formula; symmetry; system; method; remark; result
MnPt7; #225; -; r²SCAN; -; calculated band gap 0.00 eV
monoclinic LaPt2Ge2; #14; -; r²SCAN; -; rise of the highest Raman-active line for 1% of linear compression 13.29 cm⁻¹
Sc3Zr2In3; #193; (0001) facet; r²SCAN; -; work function 3.53 eV
CsPrCdTe3; #63; -; r²SCAN; -; lattice thermal conductivity in its best direction at 300 K by the Boltzmann equation in r2SCAN 1.04 W/(m K)
Dy2Pd2In; P4/mbm; -; r²SCAN; -; "plasma energy in r2SCAN 3.77 eV; resistivity at 300 K of a square wire 8 nm wide in r2SCAN 37.0 μΩ cm; phonon-limited resistivity at 77 K by Ziman's formula in r2SCAN 7.26 μΩ cm; Drude lifetime of the electrons at 300 K in r2SCAN 10.1 fs; rise of the phonon-limited resistivity with temperature at 300 K in r2SCAN 0.343 % per K; ratio of the highest to the lowest resistivity by direction 1.30"
YPt2Ge; #62; -; r²SCAN; -; "least Grüneisen parameter of a zone-centre line above 50 cm⁻¹ 1.45; highest zone-centre line's Grüneisen parameter 1.81; highest zone-centre line's slope with pressure 3.08 cm⁻¹ per GPa; highest vibration at Γ, without the longitudinal shift 243 cm⁻¹; highest Raman-active line's slope with pressure 3.08 cm⁻¹ per GPa; bulk modulus under hydrostatic pressure 142 GPa"
NbMo6; #166; (02-21) facet; r²SCAN; -; surface energy 3.25 J/m²
Y5Si3H; #193; -; r²SCAN; -; volume 21.6 Å³ per atom
ScAlO3; #185; -; HSE06; -; calculated band gap 6.35 eV
SrSc2Te4; #62; -; r²SCAN; -; "lattice thermal conductivity along a at 300 K by the Boltzmann equation in r2SCAN 1.15 W/(m K); lattice thermal conductivity along b at 300 K by the Boltzmann equation in r2SCAN 2.70 W/(m K); lattice thermal conductivity along c at 300 K by the Boltzmann equation in r2SCAN 1.44 W/(m K); free path beyond which half of the heat is carried at 300 K by the Boltzmann equation in r2SCAN 18.1 nm; mean lattice thermal conductivity with one isotope of each element at 300 K by the Boltzmann equation in r2SCAN 1.79 W/(m K); share of the heat-carrying phonons' scattering that is by four-phonon collisions at 300 K by the Boltzmann equation in r2SCAN 10.7 %"
HfTi2N; #65; (021) facet; r²SCAN; -; work function 3.49 eV
Li2MoBr6; #148; -; r2SCAN+U+rVV10 with independent particles and r2SCAN+U+rVV10's gap, where absorption reaches 1 per μm; by direct transitions alone, 0.25 eV above the indirect gap; photon energy at which absorption reaches 1 per μm 0.78 eV
CsCuTe3; C2/c; -; HSE06; -; "calculated least direct gap 1.20 eV; density 5.05 g/cm³; energy above competing phases 43 meV/atom"
HgIn2S4; Fd-3m; -; r²SCAN; -; lattice thermal conductivity in its best direction at 300 K by the Boltzmann equation in r2SCAN 1.63 W/(m K)
ZnBe2Te3; #9; -; r2SCAN+rVV10; -; energy of formation -0.48 eV per atom
PrGaO3; Pnma; -; r2SCAN+rVV10; -; volume 11.6 Å³ per atom